Computed values

When TiSnPtS6 (P3m1) is calculated with r2SCAN+rVV10, the average volume per atom is 20.5 A^3/atom.
When AgCu8 (C2/m) is calculated with OFR2 (remark: doubtful), the density of electronic states g(E) within roughly 0.2 eV on either side of the Fermi level is 0.314 states/eV per atom.